DFT results

Calculations on tetragonal Zr2CrCoIr2Al2 (P-4m2, No. 115) with r²SCAN yield an unscreened Drude ħω_p of 1.84 eV, a minimum principal-axis bare plasma energy ħω_p,min of 1.00 eV, a ħω of the lowest plasmon of 18.07 eV, a solar absorptance of an opaque sample of 52 %, a T_vis of a 10 nm film of 24 % and a bandwidth of hyperbolic dispersion of 0.10 eV. With r²SCAN, we obtain for rhombohedral Au2InSb (R-3m, No. 166) an unscreened Drude ħω_p of 8.53 eV, a ħω of the lowest plasmon of 9.97 eV, a Q_LSP (−ε′/ε″) at 633 nm of 1.3, a solar absorptance of an opaque sample of 16 %, a T_vis of a 10 nm film of 18 % and a bandwidth of hyperbolic dispersion of 0.00 eV. With r²SCAN, we obtain for HfPd6Au2 (C2/m) an unscreened Drude ħω_p of 4.01 eV, a minimum principal-axis bare plasma energy ħω_p,min of 3.17 eV, a Q_LSP (−ε′/ε″) at 633 nm of 0.23, a solar absorptance of an opaque sample of 38 %, a T_vis of a 10 nm film of 23 % and a bandwidth of hyperbolic dispersion of 0.00 eV. Calculations on MgPd5Zn6 (Immm) with r²SCAN yield an unscreened Drude ħω_p of 6.21 eV, a minimum principal-axis bare plasma energy ħω_p,min of 5.26 eV, a ħω of the lowest plasmon of 10.82 eV, a Q_LSP (−ε′/ε″) at 633 nm of 1.4, a solar absorptance of an opaque sample of 28 % and a T_vis of a 10 nm film of 47 %. Calculations on orthorhombic Au8In2Ga (Immm, No. 71) with r²SCAN yield an unscreened Drude ħω_p of 6.79 eV, a minimum principal-axis bare plasma energy ħω_p,min of 5.65 eV, a Q_LSP (−ε′/ε″) at 633 nm of 0.77, a solar absorptance of an opaque sample of 25 %, a T_vis of a 10 nm film of 25 % and a bandwidth of hyperbolic dispersion of 0.00 eV. With r²SCAN, we obtain for orthorhombic ScTiSi2 (Amm2, No. 38) an unscreened Drude ħω_p of 3.17 eV, a minimum principal-axis bare plasma energy ħω_p,min of 2.44 eV, a ħω of the lowest plasmon of 17.44 eV, a solar absorptance of an opaque sample of 49 %, a T_vis of a 10 nm film of 26 % and a bandwidth of hyperbolic dispersion of 0.00 eV. With r²SCAN, we obtain for hexagonal Ta4AlC2As (P-6m2, No. 187) an unscreened Drude ħω_p of 4.59 eV, a minimum principal-axis bare plasma energy ħω_p,min of 2.19 eV, a ħω of the lowest plasmon of 21.83 eV, a solar absorptance of an opaque sample of 44 %, a T_vis of a 10 nm film of 23 % and a bandwidth of hyperbolic dispersion of 0.21 eV. Calculations on orthorhombic LuZrGe4 (Amm2, No. 38) with r²SCAN yield an unscreened Drude ħω_p of 4.22 eV, a minimum principal-axis bare plasma energy ħω_p,min of 2.53 eV, a ħω of the lowest plasmon of 17.18 eV, a Q_LSP (−ε′/ε″) at 633 nm of 0.05, a solar absorptance of an opaque sample of 41 % and a T_vis of a 10 nm film of 22 %. With r²SCAN, we obtain for orthorhombic BaAu5Ga2 (Immm, No. 71) an unscreened Drude ħω_p of 4.91 eV, a minimum principal-axis bare plasma energy ħω_p,min of 4.07 eV, a ħω of the lowest plasmon of 11.13 eV, a Q_LSP (−ε′/ε″) at 633 nm of 0.50, a solar absorptance of an opaque sample of 33 % and a T_vis of a 10 nm film of 25 %. Calculations on Mg3Pd2Sn3 (Cmcm) with r²SCAN yield an unscreened Drude ħω_p of 4.77 eV, a minimum principal-axis bare plasma energy ħω_p,min of 3.60 eV, a ħω of the lowest plasmon of 13.43 eV, a Q_LSP (−ε′/ε″) at 633 nm of 0.27, a solar absorptance of an opaque sample of 36 % and a T_vis of a 10 nm film of 23 %. With r²SCAN, we obtain for trigonal Ti6Bi2N (P-3m1, No. 164) an unscreened Drude ħω_p of 2.19 eV, a minimum principal-axis bare plasma energy ħω_p,min of 2.02 eV, a ħω of the lowest plasmon of 17.18 eV, a solar absorptance of an opaque sample of 45 %, a T_vis of a 10 nm film of 29 % and a bandwidth of hyperbolic dispersion of 0.00 eV. With r²SCAN, we obtain for hexagonal Sc6NiP2 (P-62m, No. 189) an unscreened Drude ħω_p of 2.30 eV, a minimum principal-axis bare plasma energy ħω_p,min of 1.48 eV, a ħω of the lowest plasmon of 15.82 eV, a solar absorptance of an opaque sample of 51 %, a T_vis of a 10 nm film of 37 % and a bandwidth of hyperbolic dispersion of 0.00 eV. Calculations on HfCoNiZn (F-43m) with r²SCAN yield an unscreened Drude ħω_p of 3.88 eV, a ħω of the lowest plasmon of 14.93 eV, a solar absorptance of an opaque sample of 45 %, a T_vis of a 10 nm film of 24 % and an interband ε_2 averaged over 800–2500 nm of 31. With r²SCAN, we obtain for CsCl-type CoGa an unscreened Drude ħω_p of 4.63 eV, a solar absorptance of an opaque sample of 48 %, a T_vis of a 10 nm film of 30 % and an interband ε_2 averaged over 800–2500 nm of 20. With r²SCAN, we obtain for Sr4Zn6F19 (I23) an unscreened Drude ħω_p of 2.03 eV, a ħω of the lowest plasmon of 1.34 eV, a threshold photon energy ħω_ib for interband absorption of 9.30 eV, an above-plasmon transparency window width of 7.96 eV, a solar absorptance of an opaque sample of 79 % and a T_vis of a 10 nm film of 99 %. Calculations on hexagonal Sc4AlN3 (P6_3/mmc, No. 194) with r²SCAN yield an unscreened Drude ħω_p of 3.70 eV, a minimum principal-axis bare plasma energy ħω_p,min of 1.00 eV, a ħω of the lowest plasmon of 13.38 eV, a solar absorptance of an opaque sample of 54 %, a T_vis of a 10 nm film of 52 % and a bandwidth of hyperbolic dispersion of 0.35 eV. With r²SCAN, we obtain for orthorhombic SrCaZnGa (Amm2, No. 38) an unscreened Drude ħω_p of 3.42 eV, a minimum principal-axis bare plasma energy ħω_p,min of 2.16 eV, a ħω of the lowest plasmon of 10.63 eV, a Q_LSP (−ε′/ε″) at 633 nm of 0.79, a solar absorptance of an opaque sample of 39 % and a T_vis of a 10 nm film of 44 %. With r²SCAN, we obtain for V12RhGe3 (Pmmm) an unscreened Drude ħω_p of 2.31 eV, a minimum principal-axis bare plasma energy ħω_p,min of 2.10 eV, a ħω of the lowest plasmon of 20.15 eV, a Q_LSP (−ε′/ε″) at 633 nm of 0.18, a solar absorptance of an opaque sample of 35 % and a T_vis of a 10 nm film of 15 %. Calculations on tetragonal BaPdAuSn2 (P4/nmm, No. 129) with r²SCAN yield an unscreened Drude ħω_p of 4.33 eV, a minimum principal-axis bare plasma energy ħω_p,min of 2.49 eV, a ħω of the lowest plasmon of 11.07 eV, a Q_LSP (−ε′/ε″) at 633 nm of 0.53, a solar absorptance of an opaque sample of 39 % and a T_vis of a 10 nm film of 40 %. Calculations on hexagonal Ti5Sn3B (P6_3/mcm, No. 193) with r²SCAN yield an unscreened Drude ħω_p of 2.63 eV, a minimum principal-axis bare plasma energy ħω_p,min of 1.79 eV, a ħω of the lowest plasmon of 16.66 eV, a Q_LSP (−ε′/ε″) at 633 nm of 0.01, a solar absorptance of an opaque sample of 48 % and a T_vis of a 10 nm film of 26 %. With r²SCAN, we obtain for rhombohedral LaMg2Cu2Sn2 (R-3m, No. 166) an unscreened Drude ħω_p of 3.63 eV, a minimum principal-axis bare plasma energy ħω_p,min of 3.16 eV, a ħω of the lowest plasmon of 13.02 eV, a solar absorptance of an opaque sample of 50 %, a T_vis of a 10 nm film of 26 % and a bandwidth of hyperbolic dispersion of 0.00 eV. With r²SCAN, we obtain for tetragonal Nd2Ni2In (P4/mbm, No. 127) an unscreened Drude ħω_p of 3.63 eV, a minimum principal-axis bare plasma energy ħω_p,min of 3.29 eV, a ħω of the lowest plasmon of 12.86 eV, a Q_LSP (−ε′/ε″) at 633 nm of 0.14, a solar absorptance of an opaque sample of 38 % and a T_vis of a 10 nm film of 22 %. With r²SCAN, we obtain for orthorhombic TaZnAl (Amm2, No. 38) an unscreened Drude ħω_p of 2.80 eV, a minimum principal-axis bare plasma energy ħω_p,min of 2.53 eV, a ħω of the lowest plasmon of 18.15 eV, a solar absorptance of an opaque sample of 45 %, a T_vis of a 10 nm film of 20 % and a bandwidth of hyperbolic dispersion of 0.00 eV. With r²SCAN, we obtain for Ta2Mo (I4/mmm) an unscreened Drude ħω_p of 6.72 eV, a minimum principal-axis bare plasma energy ħω_p,min of 5.21 eV, a ħω of the lowest plasmon of 14.47 eV, a solar absorptance of an opaque sample of 37 %, a T_vis of a 10 nm film of 21 % and a bandwidth of hyperbolic dispersion of 0.00 eV. Calculations on monoclinic Ca4In2Sn5 (P2/m, No. 10) with r²SCAN yield an unscreened Drude ħω_p of 4.63 eV, a minimum principal-axis bare plasma energy ħω_p,min of 2.72 eV, a ħω of the lowest plasmon of 12.65 eV, a Q_LSP (−ε′/ε″) at 633 nm of 0.67, a solar absorptance of an opaque sample of 28 % and a T_vis of a 10 nm film of 24 %. With r²SCAN, we obtain for Ti3TaAl2C2 (P3m1) an unscreened Drude ħω_p of 3.25 eV, a minimum principal-axis bare plasma energy ħω_p,min of 2.14 eV, a ħω of the lowest plasmon of 17.34 eV, a solar absorptance of an opaque sample of 49 %, a T_vis of a 10 nm film of 31 % and a bandwidth of hyperbolic dispersion of 0.00 eV. With r²SCAN, we obtain for tetragonal SrLa3In4 (P4/mmm, No. 123) an unscreened Drude ħω_p of 3.39 eV, a minimum principal-axis bare plasma energy ħω_p,min of 3.29 eV, a ħω of the lowest plasmon of 10.31 eV, a Q_LSP (−ε′/ε″) at 633 nm of 0.23, a solar absorptance of an opaque sample of 40 % and a T_vis of a 10 nm film of 22 %. Calculations on orthorhombic Zr3Pd4Ga4 (Immm, No. 71) with r²SCAN yield an unscreened Drude ħω_p of 4.08 eV, a minimum principal-axis bare plasma energy ħω_p,min of 1.98 eV, a ħω of the lowest plasmon of 13.28 eV, a Q_LSP (−ε′/ε″) at 633 nm of 0.13, a solar absorptance of an opaque sample of 40 % and a T_vis of a 10 nm film of 24 %. Calculations on Mg4Ag4Zn3 (I4/mmm) with r²SCAN yield an unscreened Drude ħω_p of 7.27 eV, a minimum principal-axis bare plasma energy ħω_p,min of 6.56 eV, a ħω of the lowest plasmon of 9.63 eV, a Q_LSP (−ε′/ε″) at 633 nm of 0.83, a solar absorptance of an opaque sample of 20 % and a T_vis of a 10 nm film of 20 %. Calculations on tetragonal TaRuPd2 (P4/mmm, No. 123) with r²SCAN yield an unscreened Drude ħω_p of 4.55 eV, a minimum principal-axis bare plasma energy ħω_p,min of 3.96 eV, a ħω of the lowest plasmon of 9.45 eV, a solar absorptance of an opaque sample of 38 %, a T_vis of a 10 nm film of 10 % and a bandwidth of hyperbolic dispersion of 0.00 eV. Calculations on tetragonal SrPdGeSi2 (I4mm, No. 107) with r²SCAN yield an unscreened Drude ħω_p of 5.06 eV, a minimum principal-axis bare plasma energy ħω_p,min of 3.79 eV, a ħω of the lowest plasmon of 15.43 eV, a solar absorptance of an opaque sample of 41 %, a T_vis of a 10 nm film of 31 % and a bandwidth of hyperbolic dispersion of 0.00 eV. With r2SCAN+U, we obtain for tetragonal CrRhO4 (I4_1md, No. 109) an unscreened Drude ħω_p of 2.03 eV, a minimum principal-axis bare plasma energy ħω_p,min of 1.94 eV, a ħω of the lowest plasmon of 10.39 eV, a solar absorptance of an opaque sample of 68 %, a T_vis of a 10 nm film of 70 % and a bandwidth of hyperbolic dispersion of 0.00 eV.